DFT results

Formula  Symmetry  Method  Result
TlAlCr<sub>2</sub>O<sub>8</sub>  C2/m, monoclinic  HSE06 hybrid DFT  computed E<sub>g</sub> 3.51 eV
Hf3Ti3In2  Pmmm  r2SCAN meta-GGA  modulus of elasticity in shear 54.3 GPa; Young modulus 138 GPa; Poisson's ratio (μ) 0.27; density 9.44 g/cc; bulk modulus −V(∂P/∂V) 101 GPa; universal anisotropy index A^U 1.4
C9H6O4  P21/c  r2SCAN+rVV10  C 2p electron count per atom (filled states) 2.5; band center ε_2p − E<sub>VBM</sub> of occupied C states -5.92 eV; H 1s electron count per atom (filled states) 0.6; band center ε_1s − E<sub>VBM</sub> of occupied H states -6.24 eV; O 2p electron count per atom (filled states) 4.3; band center ε_2p − E<sub>VBM</sub> of occupied O states -4.92 eV
PtAg4Au  P4/mmm  r2SCAN meta-GGA  cell volume per atom 16.9 Å^3/atom
NpTe<sub>3</sub>  Cmcm, orthorhombic  r2SCAN+rVV10  Np 6d electron count per atom (filled states) 2.2; Np 5f electron count per atom (filled states) 4.2; normalized first moment of the occupied Np 5f projected density of states about E<sub>F</sub> -0.78 eV; Te 5s electron count per atom (filled states) 1.8; normalized first moment of the occupied Te 5s projected density of states about E<sub>F</sub> -11.21 eV; Te 5p electron count per atom (filled states) 4.1
YMgSn  Pnma, orthorhombic  r2SCAN meta-GGA  net magnetization 0.19 μ_B/atom
CsPO<sub>2</sub>S  P2<sub>1</sub>/c, monoclinic  r2SCAN meta-GGA  distance between the nearest phosphorus and oxygen atoms 1.49 Å; distance between the nearest phosphorus and sulfur atoms 1.96 Å; distance between the nearest cesium and oxygen atoms 3.02 Å
ScAgIn  P-62m  r2SCAN meta-GGA  absolute value of eQV_zz/h at the indium nucleus 143 MHz; highest In NQR frequency 21.9 MHz